Formula & Symmetry & System & Method & Remark & Result \\
\hline
Y₃GeTe₂(100) surface & #71 & film 6.3 angstroms in thickness & r2SCAN+SOC & doubtful: it includes the strain energy of another functional's geometry & surface energy 1.15 J/m2 \\
delafossite CuAlO₂ & #166 & - & HSE06 & - & calculated widest gap near the Fermi level 3.481 eV; calculated gap between filled and empty levels 3.481 eV \\
BaAu₂GeTe₄(010) surface & #23 & film 11.9 angstroms in thickness & HSE06 & - & surface energy 0.10 J/m2 \\
Ga₂TeSe & #12 & - & r2SCAN+D3(BJ) & doubtful & electron effective mass 0.31 m_e \\
NiCuAl₃ & #160 & - & SevenNet-0 (machine-learned potential) & - & formation energy -0.25 eV/atom \\
Co₂Pt(110) surface & #139 & film 5.6 angstroms in thickness & HSE06 & - & magnetic moment 1.55 μB/atom \\
InBi & P-6m2 & - & HSE06 & - & density of states within about 0.2 eV of the Fermi level 0.447 states/eV per atom; mean Fermi velocity 12.00 10⁵ m/s \\
MnNiGe & #63 & - & r2SCAN & - & density of states within about 0.4 eV of the Fermi level 0.530 states/eV per atom; spin polarisation near the Fermi level -31.54 %; largest spin moment on one atom 3.843 μB \\
Sr₄BiTe₂Br(100) surface & #139 & film 6.6 angstroms in thickness & HISS+SOC & - & ionization potential 3.92 eV \\
Ga₃FeN₄ & #215 & - & r2SCAN & not the ground state & electron effective mass 1.52 m_e \\
Sc₂SiSe(001) surface & #63 & film 3.7 angstroms in thickness & LDA & - & calculated band gap 0.00 eV \\
TaWS₃Se & #8 & two-dimensional structure, thickness of 3 layers & rMS-RPBEl & doubtful & work function 5.75 eV \\
MgHg2Te3 & Imm2 & - & PET-MAD-S 1.6+D3(BJ) (machine-learned potential) & - & bulk modulus 40 GPa \\
AgAlSnSe₄ & #74 & substitutional mercury impurity at the aluminum site, substituted fraction x = 1/4 & N12 & - & substitution energy 2.35 eV \\
MgI2 & P3m1 & - & GW (G₀W₀@r2SCAN) & - & calculated smallest direct gap 5.857 eV \\
YbZnPb & - & (101̄0)-oriented film, thickness of about 8 Å, with substitution of the outermost Zn by Cd & HSE06 & - & work function 4.28 eV \\
GeSSe & - & substitutional arsenic impurity at the selenium site in a sheet, with 5.56% arsenic & r2SCAN & - & height between the outermost atoms 3.409 Å; mean distance from the doped site to its 2 nearest neighbours 2.479 Å; change in area per atom 0.221 % \\
MgAg3ZnGa & P21/m & (100) surface, 7.4 Å film & r2SCAN & - & surface energy 0.96 J/m2 \\
VPt₃ & #221 & substitutional niobium impurity at the platinum site, substituted fraction x = 1/24 & HSEsol & - & density of states within about 0.4 eV of the Fermi level 0.443 states/eV per atom; spin polarisation near the Fermi level 31.22 %; largest spin moment on one atom 1.871 μB \\
MgAs₂ & #98 & substitutional lithium impurity at the magnesium site, substituted fraction x = 1/16 & r2SCAN & - & lattice constant a 7.943 Å; lattice constant c 4.601 Å; mean distance from the doped site to its 4 nearest neighbours 2.658 Å; change in volume per atom -0.066 % \\
Ag₂Bi₂O₂SSe & #99 & substitutional phosphorus impurity at the sulfur site, substituted fraction x = 1/4 & MACE-MPA-0+D3(BJ) (machine-learned potential) & - & substitution energy 1.64 eV \\
Ba₂Pt₄NiGe₃ & #115 & - & vdW-DF3-opt2 & - & density of states within about 0.4 eV of the Fermi level 0.762 states/eV per atom \\
Au₂InSn & - & (100)-oriented film, ~8 Å thick ({11-20} of the parent hexagonal lattice), outermost In replaced by Bi & PBEsol & - & density of states within about 0.2 eV of the Fermi level 0.395 states/eV per atom \\
FeIr₃Ag₂Rh₁₀ & #99 & dopant pair: middle & PBEsol+DMFT & - & largest lasting moment of a d shell in the paramagnet 2.816 μB; largest instantaneous moment of a d shell 2.970 μB \\